gaseous TiMe3 (name: trimethyltitanium) was studied in G0W0@ωB97X-D3(BJ)//ωB97X-D3(BJ) (remark: not checked against measurements), where its binding energy of occupied level 7 (counted from the highest, with levels of like energy grouped) equals 21.3 eV.

The 10 non-hydroxyl O atoms (those within 4 Å of the defect) at interstitial H (charge +1; as a hydroxyl; nearest metals In at 2.3 Å, In at 2.6 Å, In at 2.7 Å, In at 2.9 Å and In at 3.3 Å) in a-In–Ga–Zn–O with cation ratio In:Ga:Zn = 3:1:1 was studied in r2SCAN meta-GGA (remark: not checked against measurements; a learned potential made the glass; includes a lasting rearrangement of the glass; without the cell's charged background, about 0.2 eV higher per unit of positive charge), where its mean initial-state O 1s binding-energy shift (relative to the same atoms without the defect) equals -0.18 eV.